Formula	Space group	Case	Method	Result
rhombohedral Ga₂SeTe₂	R3̄m, rhombohedral	-	LDA	density of states within about 0.2 eV of the Fermi level 0.430 states/eV per atom
orthorhombic MgTiGeO₅	Amm2, orthorhombic	ε_biax = +3% in the (100) plane	PBEsol	lattice constant a 9.688 Å; lattice constant b 3.788 Å; lattice constant c 10.02 Å; density 4.059 g/cm³; mean distance to the nearest neighbour 1.921 Å; shortest distance from Mg to its first shell of neighbours 1.991 Å